(201) HgHo₂O₄ surface in C2/m
functional: r²SCAN
surface energy: 0.7 J/m2

IrZnIn in Pnma, (101) surface
functional: r²SCAN
surface energy: 1.1 J/m2

LuYO3 in Pnma
functional: r2SCAN+rVV10, averaged at 300 K
mean hole mass: 1.57 mₑ

AlCdCuS₃ in Cm, substitutional Na impurity at the Al site (NaAl)
functional: r2SCAN, against HSE06's band edges
peak of the defect's emission: 0.99 eV
defect's classical barrier to capture: 2.38 eV

Ni₂LaSi in Cmcm
functional: r²SCAN
shear modulus: 35 GPa
Young's modulus: 96 GPa

TaPd5 in Cmmm, (010) surface, slab: large
functional: RPBE
adsorption energy of OH by RPBE: 0.64 eV
adsorption energy of H2O by RPBE: -0.08 eV
adsorption energy of OH less that of H2O by RPBE: 0.72 eV

Bi₈Te₃ in R-3m
functional: r2SCAN+rVV10
formation energy: -0.1 eV/atom

ordered HgTe₀.₂Se₀.₈ in P3m1
functional: r2SCAN+rVV10
net magnetic moment: 0.0 μB/atom

TiThO₄ in I4₁/a
functional: r2SCAN+rVV10
volume: 13 Å³/atom

GaInZn₃O₆ in R3m
functional: HSE06 with spin-orbit coupling
excess of the least direct gap over the band gap by HSE06 with spin-orbit coupling: 0.00 eV
narrowing of HSE06's band gap by spin-orbit coupling: 0.01 eV

ZrLa₃O in Pm-3m
functional: GGA-PBEsol
formation energy: -1.1 eV/atom

W₂BaO₆ in C2/m
functional: r2SCAN+U
computed band gap: 1.9 eV

(100) spinel Fe₂CdO₄ surface
functional: r2SCAN+U+rVV10
remark: may be polar
surface energy: 1.6 J/m2

Mn2Fe3Al4 in C2/m, (110) surface
functional: r²SCAN
surface energy: 1.8 J/m2

lithium niobate-type TiMgO₃
functional: HSE06
computed least direct gap: 5.39 eV
density: 3.94 g/cm³
energy above competing phases: 24 meV/atom
experimental value: TiMgO3 (R-3): band gap 3.7 eV (298 K), density 3.91 g/cm³ (single crystal, synthetic crystals, specific gravity)

In₃₁CrP₃₂ in Cmm2
functional: r2SCAN+rVV10
bulk modulus: 71 GPa

PbZr₃ in I-4
functional: r²SCAN
volume: 24 Å³/atom

ordered Cd₀.₅Zn₀.₅S in P-4m2
functional: r2SCAN+rVV10
density: 4.56 g/cm³
energy above competing phases: 18 meV/atom
cohesive energy: 3.14 eV/atom

Cu₅Ge₂ in Cmcm, He interstitial (Heᵢ)
functional: r²SCAN
remark: with one Cu atom pushed out of its site
volume that one added He atom takes up: 13.9 Å³

GaSeS in P2₁/c
functional: rev-vdW-DF2
density: 4.20 g/cm³

Ti₃Ge in I-4
functional: r²SCAN
shear modulus: 64 GPa
Young's modulus: 165 GPa

(20-21) TiAs surface in P6₃/mmc
functional: r2SCAN+rVV10
surface energy: 1.5 J/m2

Hf2(CN2)N2 in P-3m1, gap: HSE06, wavelength: 589, thickness: 500
functional: r2SCAN with independent particles and HSE06's gap, at long wavelengths
long-wave refractive index by independent particles: 2.39
long-wave birefringence by independent particles: 0.343

AgGaTe2 in I-42d
functional: evGW0 from r2SCAN
least direct gap by evGW0: 1.53 eV
experimental value: band gap 1.31 eV (chalcopyrite, 300 K, direct)